Calculated properties

| Crystal | System | Functional | Shortest Al-Ge bond length between adsorbate and surface [angstrom] | Shortest O-Ge bond length between adsorbate and surface [angstrom] | Largest change in d(Al–O) from the free to the adsorbed molecule [angstrom] | Largest change in d(C–O) from the free to the adsorbed molecule [angstrom] | Largest change in d(Al–C) from the free to the adsorbed molecule [angstrom] |
|---|---|---|---|---|---|---|---|
| AlMe2(OiPr) adsorbed on bare Ge(100), with buckled dimers (p(2×2)) | coverage 0.78 per nm², intact | r²SCAN+rVV10 | 2.59 | 1.93 | 0.176 | 0.044 | 0.016 |